DFT-LDA run on CuGaSe2 in P4/mmm finished: E_form = -0.26 eV/atom; vs lab value: CuGaSe2 (I-42d): formation enthalpy -316.6 kJ/mol